Relaxed structures from a DFT study of an In vacancy near the interface of pseudomorphic In0.5Ga0.5As on InP(001)

They can include metastable forms and reference structures, such as a clean host or a free molecule. Learned potentials proposed many of the starting structures, and made any amorphous part.

A periodic cell (As56Ga24In71P40, charge +1), relaxed in r2SCAN:
191
Lattice="11.8138 0 0 0 11.8138 0 0 0 35.5036" pbc="T T T"
As 4.386 1.578 0.772
As 10.295 1.578 0.774
As 1.546 4.344 0.772
As 7.455 4.345 0.777
As 4.388 7.486 0.774
As 10.293 7.484 0.772
As 1.545 10.254 0.777
As 7.452 10.25 0.773
In 0.02 0.019 2.217
In 5.925 0.013 2.21
Ga 2.973 2.968 2.247
In 0.019 5.922 2.21
In 5.928 5.924 2.214
Ga 2.973 8.876 2.249
Ga 8.878 8.873 2.247
Ga 8.883 2.967 2.25
As 1.623 1.482 3.701
As 7.529 1.472 3.693
As 4.324 4.465 3.693
As 10.238 4.464 3.698
As 1.622 7.382 3.693
As 7.53 7.384 3.7
As 4.325 10.372 3.698
As 10.229 10.371 3.693
In 5.934 2.976 5.138
In 0.025 8.883 5.139
Ga 2.979 0.025 5.173
Ga 8.882 0.018 5.171
In 0.035 2.987 5.158
Ga 2.979 5.929 5.169
Ga 8.889 5.927 5.172
In 5.933 8.885 5.151
As 4.349 1.507 6.626
As 10.249 1.502 6.619
As 7.523 4.449 6.622
As 1.628 4.466 6.646
As 4.34 7.408 6.627
As 10.256 7.41 6.625
As 1.612 10.361 6.622
As 7.521 10.361 6.637
In 0.027 0.032 8.09
In 5.935 0.037 8.105
Ga 3.006 2.989 8.094
Ga 8.893 2.977 8.077
In 5.937 5.931 8.088
In 0.04 5.958 8.112
Ga 2.979 8.892 8.078
Ga 8.894 8.882 8.084
As 1.628 1.518 9.541
As 10.256 4.45 9.543
As 7.539 1.515 9.569
As 4.378 4.451 9.587
As 7.531 7.408 9.551
As 1.626 7.455 9.586
As 4.332 10.361 9.554
As 10.248 10.363 9.558
Ga 2.974 0.039 10.995
Ga 8.886 0.018 11.015
In 0.048 2.996 11.014
Ga 8.897 5.922 10.994
Ga 3.005 5.956 11
In 5.946 8.898 11.009
In 5.993 2.996 11.084
In 0.042 8.95 11.071
As 4.358 1.468 12.471
As 10.278 1.488 12.471
As 1.637 4.494 12.457
As 4.365 7.425 12.484
As 10.222 7.421 12.455
As 7.519 10.374 12.499
As 7.629 4.464 12.565
As 1.605 10.48 12.553
Ga 3.031 3.001 13.857
In 0.033 5.994 13.894
Ga 2.995 8.94 13.897
Ga 8.879 8.882 13.935
In 5.935 0.022 13.992
Ga 8.993 2.911 14.005
In 5.982 5.964 13.951
In 11.796 0.116 14.088
As 4.375 4.42 15.323
As 1.631 7.467 15.328
As 7.553 1.496 15.441
As 10.207 10.328 15.445
As 4.295 10.372 15.445
As 1.589 1.78 15.495
As 10.511 4.392 15.507
As 7.574 7.402 15.458
Ga 2.606 5.576 16.609
Ga 2.909 0.093 16.863
In 5.966 3.026 16.854
Ga 8.963 5.856 16.863
In 5.771 8.72 16.92
In 0.08 8.906 16.854
Ga 8.867 11.806 16.93
As 0.639 3.603 16.991
As 10.39 1.497 18.101
As 4.127 7.05 18.211
As 4.412 1.433 18.297
As 7.496 4.536 18.338
As 10.351 7.309 18.299
As 7.372 10.347 18.291
As 1.549 10.477 18.34
In 11.682 0.036 19.818
In 8.895 2.821 19.772
In 5.853 5.918 19.839
In 2.965 8.806 19.795
In 8.83 8.85 19.884
In 5.914 11.765 19.936
In 3.138 2.674 20.161
In 11.563 6.063 20.192
P 7.34 7.365 21.349
P 1.376 1.419 21.405
P 7.378 1.476 21.362
P 10.282 4.301 21.399
P 4.438 4.428 21.395
P 1.502 7.389 21.39
P 4.406 10.266 21.352
P 10.331 10.305 21.36
In 8.802 5.875 22.848
In 8.845 11.787 22.84
In 5.918 2.912 22.89
In 11.809 2.937 22.94
In 2.942 5.882 22.901
In 5.901 8.842 22.869
In 11.784 8.857 22.884
In 2.933 11.741 22.854
P 4.404 1.434 24.318
P 10.312 1.438 24.347
P 10.306 7.346 24.315
P 4.427 7.367 24.344
P 7.376 10.322 24.331
P 1.473 4.418 24.37
P 7.367 4.406 24.354
P 1.461 10.306 24.354
In 2.957 2.92 25.834
In 8.853 2.927 25.839
In 5.896 5.893 25.84
In 11.79 5.901 25.833
In 2.951 8.836 25.841
In 8.849 8.84 25.817
In 5.897 11.792 25.819
In 11.799 11.794 25.838
P 1.469 1.455 27.299
P 7.367 1.455 27.296
P 4.425 4.409 27.299
P 10.328 4.415 27.299
P 1.463 7.366 27.3
P 7.379 7.368 27.298
P 4.426 10.324 27.298
P 10.326 10.312 27.296
In -0.001 2.943 28.783
In 5.907 2.941 28.787
In 2.948 5.892 28.786
In 8.857 5.897 28.79
In 5.907 8.851 28.784
In 11.81 8.851 28.788
In 2.953 11.801 28.79
In 8.855 11.799 28.783
P 10.329 1.474 30.249
P 4.423 1.476 30.256
P 1.48 4.411 30.256
P 7.388 4.412 30.256
P 4.422 7.381 30.25
P 10.331 7.382 30.257
P 1.481 10.319 30.256
P 7.387 10.319 30.257
In 0.005 5.904 31.721
In 5.91 5.904 31.717
In 0.003 11.812 31.717
In 5.912 11.811 31.721
In 8.866 2.949 31.759
In 2.959 2.95 31.762
In 2.959 8.856 31.759
In 8.866 8.857 31.762
P 1.475 1.451 33.212
P 7.384 1.452 33.214
P 4.443 4.453 33.214
P 10.348 4.451 33.212
P 1.477 7.36 33.214
P 7.382 7.358 33.212
P 4.441 10.358 33.212
P 10.349 10.36 33.213
In 2.965 0.005 34.723
In 8.873 0.005 34.725
In 0.013 2.959 34.67
In 5.921 2.96 34.672
In 2.967 5.913 34.724
In 8.872 5.911 34.722
In 0.013 8.868 34.672
In 5.919 8.865 34.669

A periodic cell (As56Ga24In71P40, charge +1), relaxed in r2SCAN:
191
Lattice="11.8138 0 0 0 11.8138 0 0 0 35.5036" pbc="T T T"
As 4.367 1.57 0.768
As 10.274 1.569 0.765
As 1.528 4.335 0.763
As 7.434 4.335 0.769
As 4.369 7.476 0.767
As 10.276 7.475 0.768
As 1.525 10.245 0.772
As 7.435 10.241 0.764
In 11.799 0 2.207
Ga 8.852 2.949 2.238
Ga 2.943 2.954 2.238
In 5.896 5.904 2.204
In 11.806 5.901 2.2
Ga 2.945 8.858 2.239
Ga 8.85 8.857 2.238
In 5.897 11.808 2.198
As 1.583 1.467 3.692
As 7.496 1.453 3.687
As 4.289 4.45 3.693
As 10.202 4.444 3.689
As 1.591 7.363 3.687
As 7.495 7.365 3.692
As 4.294 10.354 3.691
As 10.194 10.354 3.692
In 5.891 2.947 5.128
In 5.892 8.858 5.141
In 11.797 8.854 5.13
Ga 2.931 0.001 5.155
In 11.798 2.958 5.152
Ga 2.937 5.909 5.17
Ga 8.849 5.903 5.159
Ga 8.836 11.807 5.169
As 4.29 1.481 6.612
As 10.206 1.467 6.626
As 1.562 4.45 6.642
As 7.48 4.421 6.61
As 4.297 7.39 6.633
As 10.208 7.382 6.62
As 1.569 10.334 6.611
As 7.47 10.333 6.639
Ga 8.837 2.946 8.065
Ga 2.929 2.955 8.066
In 5.898 5.902 8.079
In 11.795 5.939 8.123
Ga 8.845 8.848 8.078
Ga 2.926 8.872 8.078
In 5.849 11.804 8.091
In 11.784 11.788 8.091
As 1.576 1.467 9.537
As 7.469 1.462 9.534
As 4.288 4.43 9.543
As 10.194 4.417 9.543
As 7.485 7.38 9.555
As 1.548 7.469 9.597
As 4.257 10.334 9.587
As 10.209 10.293 9.573
In 11.762 2.898 10.986
In 5.897 2.953 10.992
Ga 8.848 5.896 10.998
Ga 2.947 5.965 10.957
In 5.871 8.844 11.013
Ga 2.852 11.788 11.041
Ga 8.817 11.768 10.974
In 11.809 8.941 11.171
As 10.168 1.413 12.431
As 1.546 4.468 12.395
As 4.306 1.415 12.485
As 7.451 4.457 12.475
As 10.239 7.293 12.514
As 4.27 7.39 12.501
As 7.476 10.301 12.477
As 1.479 10.536 12.707
Ga 3.238 3.263 13.608
Ga 8.82 2.91 13.821
Ga 8.845 8.784 13.899
Ga 2.864 8.869 13.931
In 0.01 5.826 14.045
In 5.871 5.914 13.987
In 5.934 11.791 13.986
In 11.647 0.309 14.318
As 7.545 1.457 15.382
As 10.284 4.137 15.41
As 7.584 7.282 15.424
As 1.611 7.36 15.437
As 4.368 10.216 15.398
As 10.171 10.221 15.384
As 4.279 4.385 15.469
As 0.027 2.376 16.32
Ga 8.846 11.701 16.814
In 5.934 2.867 16.86
Ga 8.945 5.764 16.905
In 5.994 8.742 16.929
In 11.765 8.776 16.873
Ga 2.858 5.843 16.967
Ga 3.286 11.411 17.191
As 10.369 1.382 18.081
As 1.362 4.379 18.211
As 7.426 4.466 18.317
As 4.381 7.235 18.331
As 7.444 10.401 18.345
As 4.359 1.396 18.361
As 10.297 7.215 18.366
As 1.513 10.318 18.352
In 8.984 2.976 19.799
In 0.046 0.064 19.872
In 2.87 3.051 19.859
In 0.129 5.867 19.931
In 3.005 8.791 19.944
In 8.887 8.831 19.89
In 5.946 0.001 19.966
In 5.927 5.884 19.957
P 7.484 1.51 21.317
P 10.387 10.344 21.317
P 1.5 1.503 21.374
P 4.456 4.378 21.378
P 10.396 4.409 21.366
P 1.5 7.394 21.431
P 7.403 7.389 21.386
P 4.466 10.31 21.389
In 2.975 -0.001 22.848
In 8.896 5.887 22.84
In 8.902 11.802 22.829
In 0.015 2.938 22.886
In 5.971 2.938 22.85
In 2.994 5.883 22.869
In 5.936 8.847 22.895
In 0.023 8.893 22.874
P 4.473 1.466 24.31
P 10.352 1.456 24.338
P 1.503 4.419 24.337
P 7.419 4.428 24.329
P 4.454 7.368 24.346
P 10.359 7.383 24.314
P 7.424 10.342 24.323
P 1.506 10.352 24.341
In 2.989 2.941 25.808
In 8.882 2.944 25.82
In 0.022 5.908 25.807
In 5.937 5.895 25.821
In 2.973 8.855 25.82
In 8.886 8.852 25.813
In 0.022 11.812 25.83
In 5.934 11.806 25.811
P 1.504 1.476 27.288
P 7.4 1.47 27.29
P 4.453 4.423 27.288
P 10.359 4.431 27.282
P 1.492 7.379 27.288
P 7.406 7.38 27.288
P 4.454 10.335 27.285
P 10.356 10.331 27.291
In 5.923 2.945 28.773
In 0.02 2.953 28.766
In 2.969 5.9 28.77
In 8.879 5.9 28.772
In 0.015 8.853 28.773
In 5.924 8.854 28.769
In 2.972 11.807 28.773
In 8.875 11.806 28.774
P 4.436 1.481 30.248
P 10.346 1.484 30.24
P 1.495 4.421 30.247
P 7.402 4.419 30.244
P 4.436 7.388 30.243
P 10.343 7.388 30.248
P 1.495 10.325 30.244
P 7.4 10.325 30.247
In 2.961 2.948 31.747
In 8.87 2.948 31.744
In 0.008 5.902 31.708
In 5.915 5.901 31.704
In 2.962 8.855 31.746
In 8.868 8.854 31.748
In 0.008 11.809 31.703
In 5.914 11.807 31.708
P 1.474 1.45 33.204
P 7.382 1.452 33.204
P 4.441 4.452 33.204
P 10.346 4.451 33.205
P 1.474 7.36 33.206
P 7.381 7.356 33.205
P 4.438 10.358 33.206
P 10.348 10.359 33.203
In -0.001 2.947 34.657
In 5.907 2.949 34.659
In 2.954 5.903 34.71
In 8.86 5.901 34.712
In 0 8.857 34.661
In 5.906 8.854 34.657
In 2.951 11.809 34.713
In 8.86 11.809 34.709

A periodic cell (As56Ga24In71P40, charge +1), relaxed in r2SCAN:
191
Lattice="11.8138 0 0 0 11.8138 0 0 0 35.5036" pbc="T T T"
As 4.375 1.572 0.774
As 10.283 1.573 0.773
As 1.534 4.339 0.774
As 7.441 4.34 0.775
As 4.375 7.48 0.773
As 10.283 7.478 0.775
As 1.534 10.248 0.776
As 7.441 10.247 0.773
In 0.001 0.006 2.215
In 5.908 0.002 2.212
Ga 2.953 2.956 2.248
Ga 8.863 2.955 2.249
In 0.001 5.907 2.215
In 5.908 5.911 2.213
Ga 2.955 8.862 2.248
Ga 8.861 8.863 2.247
As 1.603 1.466 3.713
As 7.511 1.461 3.706
As 10.215 4.448 3.712
As 4.306 4.452 3.705
As 1.605 7.368 3.706
As 7.51 7.371 3.709
As 4.308 10.357 3.708
As 10.212 10.359 3.705
Ga 2.956 0.002 5.185
Ga 8.863 0.004 5.186
In 0.001 2.957 5.171
In 5.908 2.957 5.153
Ga 2.953 5.907 5.187
Ga 8.86 5.909 5.185
In 0.001 8.863 5.152
In 5.908 8.864 5.164
As 4.322 1.484 6.645
As 7.496 4.429 6.646
As 10.229 7.39 6.644
As 1.588 10.336 6.644
As 10.223 1.475 6.658
As 1.595 4.438 6.661
As 4.319 7.388 6.654
As 7.499 10.339 6.655
In 5.908 0.009 8.125
Ga 2.958 2.951 8.114
Ga 8.858 2.958 8.113
In -0.001 5.92 8.129
In 5.907 5.902 8.124
Ga 2.947 8.864 8.111
Ga 8.868 8.86 8.111
In 0.002 11.806 8.128
As 1.592 1.487 9.582
As 7.501 1.486 9.6
As 4.317 4.425 9.6
As 10.225 4.424 9.581
As 1.593 7.408 9.604
As 7.511 7.383 9.585
As 4.305 10.342 9.584
As 10.224 10.32 9.602
In 5.907 8.862 11.042
Ga 2.941 0.011 11.051
Ga 8.869 0.001 11.055
In 0.001 2.955 11.069
In 5.908 2.954 11.095
Ga 2.945 5.907 11.054
Ga 8.873 5.897 11.05
In -0.001 8.864 11.115
As 4.291 1.464 12.537
As 10.231 1.47 12.527
As 1.585 4.441 12.527
As 7.527 4.444 12.539
As 4.317 7.384 12.502
As 7.497 10.341 12.503
As 10.234 7.329 12.553
As 1.579 10.399 12.557
Ga 8.899 2.95 14.018
Ga 2.916 2.956 14.015
In 5.912 5.916 13.994
Ga 2.941 8.863 13.955
Ga 8.872 8.861 13.957
In 5.903 11.807 13.997
In 0.013 0.092 14.105
In 11.795 5.819 14.1
As 7.501 1.484 15.423
As 4.317 4.422 15.417
As 1.609 7.396 15.422
As 7.517 7.405 15.422
As 4.295 10.317 15.422
As 10.203 10.327 15.428
As 1.518 1.662 15.606
As 10.3 4.253 15.605
Ga 2.931 0.045 16.861
Ga 8.921 0.07 16.915
In 5.907 2.953 16.906
Ga 2.894 5.837 16.898
Ga 8.88 5.863 16.86
In 0 8.86 16.895
In 5.905 8.86 16.927
As 10.479 1.628 17.982
As 1.343 4.282 17.981
As 4.377 1.381 18.333
As 7.439 4.523 18.334
As 4.345 7.276 18.31
As 10.284 7.273 18.312
As 1.526 10.45 18.313
As 7.464 10.44 18.312
In 11.751 0.126 19.801
In 8.95 2.874 19.763
In 2.86 3.018 19.764
In 0.047 5.774 19.798
In 5.891 5.909 19.939
In 2.934 8.856 19.882
In 8.872 8.861 19.884
In 5.918 11.805 19.941
P 1.459 1.518 21.315
P 7.413 1.506 21.328
P 4.393 4.396 21.325
P 10.347 4.382 21.315
P 1.447 7.345 21.301
P 10.362 10.367 21.305
P 7.379 7.407 21.364
P 4.427 10.309 21.364
In 2.932 0.013 22.8
In 8.866 0.001 22.816
In 5.903 2.95 22.818
In 11.811 2.952 22.846
In 2.94 5.9 22.814
In 8.874 5.888 22.8
In 11.81 8.855 22.801
In 5.903 8.857 22.876
P 4.422 1.471 24.29
P 10.334 1.468 24.311
P 1.474 4.434 24.312
P 7.383 4.431 24.29
P 4.415 7.367 24.31
P 10.334 7.382 24.285
P 1.474 10.331 24.284
P 7.392 10.348 24.311
In 5.9 0.003 25.789
In 2.955 2.952 25.788
In 8.853 2.951 25.787
In 5.908 5.899 25.789
In 11.81 5.914 25.787
In 2.946 8.861 25.789
In 8.862 8.854 25.788
In 11.812 11.802 25.785
P 1.476 1.469 27.262
P 7.377 1.476 27.269
P 4.431 4.427 27.27
P 10.332 4.433 27.262
P 1.471 7.385 27.27
P 7.381 7.38 27.265
P 4.427 10.337 27.265
P 10.337 10.332 27.269
In 11.812 2.952 28.743
In 5.905 8.86 28.749
In 2.952 0 28.755
In 5.905 2.953 28.756
In 2.953 5.907 28.752
In 8.859 5.906 28.755
In 11.812 8.86 28.757
In 8.858 11.812 28.752
P 4.423 1.484 30.236
P 10.331 1.485 30.229
P 1.48 4.421 30.23
P 7.388 4.423 30.236
P 4.424 7.392 30.233
P 10.329 7.391 30.236
P 1.481 10.33 30.236
P 7.387 10.328 30.233
In -0.001 0.003 31.696
In 5.907 0.001 31.697
In 2.952 2.955 31.735
In 8.861 2.954 31.735
In 0 5.906 31.696
In 5.906 5.908 31.697
In 2.954 8.861 31.737
In 8.859 8.861 31.737
P 1.47 1.456 33.202
P 7.378 1.456 33.203
P 4.436 4.454 33.202
P 10.344 4.454 33.202
P 1.47 7.362 33.203
P 7.377 7.362 33.203
P 4.436 10.362 33.203
P 10.344 10.362 33.202
In 2.954 0.003 34.71
In 8.861 0.002 34.71
In 0.001 2.956 34.658
In 5.908 2.956 34.659
In 2.954 5.909 34.711
In 8.862 5.908 34.711
In 0.001 8.863 34.66
In 5.908 8.863 34.659

A periodic cell (As56Ga24In71P40, charge +2, net moment 1 μB), relaxed in r2SCAN:
191
Lattice="11.8138 0 0 0 11.8138 0 0 0 35.5036" pbc="T T T"
As 4.375 1.574 0.775
As 10.283 1.574 0.774
As 1.535 4.342 0.775
As 7.444 4.343 0.776
As 4.376 7.481 0.773
As 10.283 7.48 0.775
As 7.443 10.249 0.775
As 1.536 10.251 0.777
In 0 0.007 2.216
In 5.906 0.004 2.215
In 0 5.91 2.216
In 5.907 5.913 2.215
Ga 2.954 8.863 2.25
Ga 8.86 8.864 2.25
Ga 2.951 2.957 2.25
Ga 8.861 2.956 2.251
As 1.605 1.464 3.714
As 7.514 1.459 3.708
As 10.216 4.448 3.712
As 4.306 4.452 3.705
As 1.607 7.367 3.707
As 7.512 7.369 3.71
As 4.309 10.356 3.708
As 10.213 10.358 3.706
Ga 2.954 0 5.19
Ga 8.862 0.001 5.191
In 0 2.955 5.172
In 5.906 2.955 5.155
Ga 2.954 5.908 5.191
Ga 8.861 5.908 5.189
In 0 8.862 5.154
In 5.907 8.862 5.165
As 4.323 1.481 6.646
As 7.498 4.425 6.646
As 10.23 7.388 6.645
As 1.591 10.332 6.646
As 10.226 1.471 6.659
As 1.596 4.435 6.659
As 4.32 7.385 6.654
As 7.501 10.334 6.655
In 5.908 0.005 8.126
Ga 2.957 2.948 8.115
Ga 8.858 2.953 8.115
In 5.905 5.898 8.126
In 11.812 5.917 8.13
Ga 2.948 8.86 8.114
Ga 8.866 8.856 8.114
In 0.001 11.8 8.13
As 1.593 1.48 9.58
As 7.504 1.48 9.598
As 4.316 4.42 9.598
As 10.225 4.421 9.58
As 1.594 7.403 9.604
As 7.513 7.377 9.584
As 4.306 10.337 9.584
As 10.227 10.312 9.604
Ga 2.941 0.003 11.05
In 5.905 8.855 11.041
In 0 2.95 11.065
In 5.906 2.947 11.091
Ga 2.943 5.902 11.054
Ga 8.871 5.893 11.051
In 11.811 8.854 11.119
Ga 8.87 11.807 11.054
As 4.295 1.454 12.533
As 10.229 1.466 12.524
As 1.59 4.429 12.524
As 7.522 4.439 12.532
As 4.315 7.378 12.5
As 7.502 10.331 12.502
As 10.242 7.311 12.562
As 1.576 10.396 12.558
Ga 2.922 2.942 14.01
Ga 8.885 2.943 14.006
In 5.909 5.913 13.992
Ga 8.876 8.848 13.953
Ga 2.935 8.856 13.952
In 5.901 11.79 13.993
In 0.014 0.095 14.106
In 11.804 5.797 14.106
As 7.491 1.482 15.415
As 4.319 4.413 15.413
As 1.608 7.386 15.424
As 7.52 7.397 15.421
As 4.289 10.311 15.423
As 10.205 10.325 15.422
As 1.519 1.672 15.61
As 10.283 4.231 15.607
Ga 2.929 0.049 16.857
Ga 8.912 0.065 16.896
In 5.904 2.946 16.911
Ga 2.898 5.825 16.895
Ga 8.873 5.856 16.864
In 0 8.855 16.896
In 5.903 8.853 16.924
As 10.45 1.642 17.984
As 1.346 4.267 17.984
As 4.376 1.375 18.337
As 7.427 4.526 18.336
As 4.339 7.271 18.308
As 10.285 7.267 18.309
As 7.464 10.441 18.307
As 1.524 10.451 18.306
In 11.764 0.139 19.796
In 8.935 2.89 19.775
In 2.868 3.024 19.771
In 0.044 5.771 19.805
In 5.888 5.917 19.944
In 2.933 8.857 19.879
In 8.875 8.862 19.883
In 5.92 11.803 19.945
P 1.463 1.526 21.317
P 7.412 1.508 21.329
P 4.397 4.401 21.33
P 10.345 4.385 21.321
P 1.447 7.345 21.298
P 10.363 10.38 21.295
P 7.381 7.413 21.364
P 4.427 10.308 21.363
In 2.933 0.016 22.8
In 8.869 0.005 22.817
In 5.904 2.955 22.823
In 2.94 5.904 22.819
In 8.874 5.896 22.805
In 11.809 8.863 22.794
In 11.812 2.955 22.851
In 5.903 8.862 22.878
P 4.424 1.474 24.289
P 10.335 1.472 24.313
P 1.475 4.438 24.314
P 7.385 4.436 24.291
P 4.416 7.371 24.31
P 10.336 7.391 24.282
P 1.475 10.335 24.28
P 7.394 10.353 24.309
In 5.901 0.009 25.789
In 2.955 2.956 25.789
In 8.855 2.956 25.789
In 5.908 5.903 25.791
In 11.81 5.921 25.787
In 2.945 8.866 25.788
In 8.863 8.861 25.789
In 0 11.805 25.786
P 1.477 1.473 27.261
P 7.379 1.482 27.269
P 4.432 4.431 27.269
P 10.334 4.44 27.261
P 1.473 7.391 27.27
P 7.383 7.385 27.264
P 4.429 10.342 27.263
P 10.339 10.337 27.269
In 11.813 2.958 28.741
In 5.906 8.865 28.748
In 2.953 0.004 28.754
In 8.859 0.004 28.751
In 5.906 2.958 28.757
In 2.953 5.912 28.751
In 8.859 5.911 28.754
In -0.001 8.865 28.758
P 4.425 1.488 30.235
P 10.333 1.49 30.228
P 1.481 4.426 30.229
P 7.39 4.428 30.236
P 4.425 7.396 30.231
P 10.331 7.395 30.235
P 1.483 10.335 30.236
P 7.388 10.333 30.232
In 0 0.008 31.695
In 5.907 0.005 31.697
In 2.952 2.959 31.734
In 8.862 2.958 31.734
In 0 5.911 31.695
In 5.906 5.914 31.697
In 2.954 8.865 31.735
In 8.859 8.866 31.735
P 1.471 1.46 33.203
P 7.379 1.46 33.203
P 4.437 4.458 33.202
P 10.345 4.458 33.202
P 1.472 7.366 33.203
P 7.378 7.367 33.204
P 4.438 10.365 33.202
P 10.345 10.366 33.201
In 2.953 0.005 34.708
In 8.861 0.005 34.708
In 0 2.959 34.659
In 5.907 2.96 34.66
In 2.953 5.911 34.709
In 8.861 5.912 34.709
In 0 8.867 34.659
In 5.907 8.867 34.659

A periodic cell (As56Ga24In71P40, charge +3), relaxed in r2SCAN:
191
Lattice="11.8138 0 0 0 11.8138 0 0 0 35.5036" pbc="T T T"
As 4.379 1.563 0.76
As 10.287 1.563 0.759
As 1.539 4.327 0.758
As 7.446 4.326 0.762
As 4.379 7.47 0.759
As 10.286 7.469 0.76
As 1.538 10.235 0.761
As 7.446 10.233 0.759
Ga 8.871 2.946 2.224
Ga 2.963 2.95 2.221
In 0.009 5.899 2.182
In 5.916 5.903 2.183
Ga 2.963 8.855 2.222
Ga 8.868 8.854 2.222
In 0.008 11.809 2.184
In 5.915 11.807 2.181
As 7.521 1.447 3.674
As 1.612 1.455 3.676
As 4.315 4.446 3.676
As 10.225 4.442 3.679
As 1.614 7.355 3.673
As 7.52 7.357 3.678
As 4.317 10.35 3.677
As 10.221 10.351 3.675
Ga 2.967 0 5.132
In 0.016 2.951 5.114
In 5.926 2.951 5.098
Ga 2.969 5.907 5.138
Ga 8.875 5.902 5.139
In 0.011 8.852 5.098
In 5.923 8.858 5.109
Ga 8.871 11.806 5.139
As 4.34 1.479 6.595
As 10.237 1.472 6.605
As 1.608 4.431 6.61
As 7.512 4.419 6.601
As 4.335 7.384 6.607
As 10.24 7.385 6.603
As 1.602 10.329 6.589
As 7.516 10.323 6.613
Ga 2.992 2.962 8.031
Ga 8.879 2.952 8.041
Ga 2.971 8.872 8.027
In 0.002 11.787 8.044
In 5.921 11.809 8.047
In 0.013 5.91 8.056
In 5.934 5.906 8.052
Ga 8.879 8.848 8.055
As 1.617 1.472 9.488
As 7.522 1.471 9.531
As 4.348 4.424 9.544
As 10.23 4.426 9.534
As 1.61 7.416 9.522
As 7.526 7.374 9.545
As 4.333 10.325 9.532
As 10.24 10.315 9.558
Ga 2.965 0.014 10.918
In 0.036 2.937 10.929
Ga 2.997 5.957 10.926
In 5.97 2.966 10.999
Ga 8.882 5.898 10.989
In 0.015 8.84 11.027
In 5.931 8.854 10.985
Ga 8.857 11.79 10.97
As 10.236 1.504 12.442
As 1.574 4.495 12.391
As 4.348 1.419 12.46
As 7.554 4.435 12.518
As 10.243 7.333 12.51
As 4.347 7.365 12.468
As 7.512 10.33 12.479
As 1.671 10.361 12.489
Ga 3.253 3.252 13.566
In 11.577 11.553 13.738
Ga 2.971 8.804 13.921
Ga 8.843 8.815 13.915
Ga 8.905 2.936 13.957
In 0.017 5.869 14.002
In 5.929 5.902 13.959
In 5.961 11.808 13.978
As 7.542 1.494 15.411
As 4.31 4.367 15.422
As 1.605 7.39 15.404
As 7.54 7.351 15.432
As 4.356 10.258 15.387
As 10.288 4.334 15.54
As 10.19 10.251 15.471
As 0.036 2.826 16.766
Ga 2.884 5.843 16.822
Ga 8.892 0.031 16.855
In 5.938 2.909 16.902
Ga 8.865 5.877 16.935
In 0.009 8.789 16.924
In 5.947 8.792 16.949
Ga 3.252 11.426 17.178
As 1.355 4.389 18.225
As 4.364 1.381 18.344
As 10.344 1.526 18.272
As 4.309 7.224 18.321
As 7.466 10.455 18.336
As 7.4 4.519 18.35
As 10.251 7.289 18.368
As 1.492 10.373 18.387
In 2.863 2.916 19.895
In 8.839 2.998 19.929
In 8.837 8.869 19.936
In 0.001 0.061 19.96
In 5.865 5.9 19.976
In 11.742 5.857 19.959
In 2.946 8.785 19.96
In 5.917 11.79 19.99
P 1.46 1.486 21.436
P 7.388 1.492 21.384
P 4.377 4.375 21.353
P 10.319 4.389 21.438
P 1.437 7.332 21.383
P 7.354 7.394 21.392
P 4.426 10.286 21.39
P 10.341 10.343 21.363
In 5.877 2.939 22.887
In 2.935 5.87 22.887
In 8.83 5.907 22.895
In 5.896 8.841 22.926
In 11.798 8.849 22.883
In 2.954 11.78 22.893
In 8.855 11.803 22.886
In 11.795 2.939 22.952
P 4.42 1.453 24.344
P 7.355 4.419 24.337
P 4.407 7.352 24.343
P 10.319 7.378 24.338
P 1.466 10.313 24.339
P 7.38 10.332 24.346
P 10.314 1.451 24.367
P 1.469 4.42 24.369
In 8.835 2.945 25.843
In 5.89 5.891 25.846
In 11.797 5.906 25.845
In 2.941 8.839 25.843
In 8.851 8.851 25.846
In 5.901 11.801 25.845
In 11.806 11.789 25.846
In 2.949 2.933 25.851
P 1.468 1.455 27.299
P 7.371 1.463 27.305
P 4.422 4.414 27.305
P 10.322 4.421 27.293
P 1.464 7.37 27.305
P 7.372 7.369 27.296
P 4.422 10.321 27.293
P 10.33 10.321 27.306
In 5.9 2.941 28.793
In 11.804 2.942 28.778
In 2.945 5.893 28.791
In 8.851 5.897 28.789
In 5.9 8.848 28.784
In 11.807 8.848 28.793
In 2.949 11.797 28.79
In 8.855 11.803 28.791
P 10.328 1.475 30.25
P 1.474 4.407 30.249
P 4.419 1.47 30.253
P 7.385 4.41 30.253
P 4.419 7.379 30.25
P 10.325 7.378 30.253
P 1.479 10.316 30.254
P 7.383 10.316 30.25
In 5.904 5.898 31.711
In 11.811 5.896 31.711
In 5.905 11.803 31.711
In 11.812 11.805 31.71
In 2.95 2.942 31.751
In 8.859 2.944 31.753
In 2.953 8.849 31.754
In 8.857 8.851 31.753
P 1.47 1.442 33.205
P 7.378 1.442 33.205
P 4.435 4.443 33.204
P 10.343 4.443 33.206
P 1.47 7.349 33.205
P 7.377 7.349 33.206
P 4.436 10.35 33.206
P 10.343 10.351 33.204
In 0.004 2.945 34.651
In 5.91 2.946 34.652
In 2.957 5.899 34.705
In 8.863 5.899 34.707
In 0.003 8.853 34.652
In 5.91 8.852 34.652
In 2.956 11.806 34.706
In 8.864 11.806 34.705
